{"formula": "orthorhombic PtTi2Ba4O10", "sg": "#64", "case": "neutral V_Ti center, simulation box of 34 atoms", "xc": "r²SCAN+rVV10", "net spin moment of the cell [μB]": 4, "largest spin moment on one atom [μB]": 0.799}
{"formula": "zinc blende AlN", "case": "Si_N center, sublattice concentration 1/16", "xc": "LAK", "net spin moment of the cell [μB]": 1, "largest spin moment on one atom [μB]": 0.222}
{"formula": "tetragonal In3P2As", "sg": "#119", "case": "neutral V_As center, simulation box of 30 atoms", "xc": "PBE", "remark": "doubtful: the moment doesn't fit the electron count, so bands are partly filled on this k-mesh", "net spin moment of the cell [μB]": 0.745, "largest spin moment on one atom [μB]": 0.027}
{"formula": "BaSr2Ti3O9", "sg": "P-3m1", "case": "V substituting for Ti (site 1 of 2), 1 in 9", "xc": "PBE", "net spin moment of the cell [μB]": 1, "largest spin moment on one atom [μB]": 0.548}
{"formula": "rutile GeO2", "case": "neutral V_Ge center, simulation box of 48 atoms", "xc": "r2SCAN", "net spin moment of the cell [μB]": 4, "largest spin moment on one atom [μB]": 0.450}
{"formula": "Ge4N4OS", "sg": "Cm", "case": "neutral Ge vacancy (4-fold site), 30-atom cell", "xc": "LDA", "net spin moment of the cell [μB]": 4}
{"formula": "perovskite ZnKF3", "sg": "#221", "case": "Ga_Zn center, Ga doping level: 12.5%", "xc": "PBEsol", "remark": "doubtful", "net spin moment of the cell [μB]": 0.407, "largest spin moment on one atom [μB]": 0.107}
{"formula": "tetragonal ordered AlP0.75As0.25", "sg": "#115", "case": "Ge_P center (site 2 of 2), biaxial ε∥ = +1.5% on (001), doping level 1/12", "xc": "PBE", "remark": "doubtful", "net spin moment of the cell [μB]": 0.326, "largest spin moment on one atom [μB]": 0.040}